First-principles data

Calculations on Rh4Co6NiRu (P-1, no. 2) with HSE06 hybrid DFT yield a calculated band gap of 0.00 eV. With MGGAC, we obtain for GeSi3 (Cmme, no. 67) a calculated band gap of 0.85 eV. With HSE06 hybrid DFT, we obtain for Rb2MnI6(111) (Fm-3m, no. 225) (6.4-Å-thick slab) a calculated band gap of 0.52 eV. Calculations on AgCuIn2Te4(100) (I-42m, no. 121) (6.3-Å-thick slab) with r2SCAN meta-GGA yield a calculated band gap of 0.75 eV. With HSEsol, we obtain for BaSr3Ge2As4 (P21, no. 4) a calculated band gap of 0.96 eV. With LDA (VWN), we obtain for TiRh (Cmcm) a calculated band gap of 0.00 eV. Experimentally, TiRh (phase not stated) has a band gap of 0 eV (a metal, no gap). With r2SCAN meta-GGA, we obtain for HfPd2Au (P4/mmm, no. 123) a calculated band gap of 0.00 eV. With SOGGA, we obtain for Pd5Zn6 (C2/m, no. 12) a calculated band gap of 0.00 eV. Calculations on Ti2Ta2C3(001) (C2/m, no. 12) (15.5-Å-thick slab) with GGA-PBEsol yield a calculated band gap of 0.00 eV. With HSE06 hybrid DFT, we obtain for Pd6Au5Ag (P2/m, no. 10) a calculated band gap of 0.00 eV. With rev-vdW-DF2, we obtain for ZrTiPt2Si2(010) (Pmc21, no. 26) (22.3-Å-thick slab) a calculated band gap of 0.00 eV. Calculations on WPtAu (P4/nmm, no. 129) with BLYP yield a calculated band gap of 0.00 eV.